compound, space group, functional, cell volume per atom [Å3/atom]
HfZrTi2O8, P422, PBEsol, 10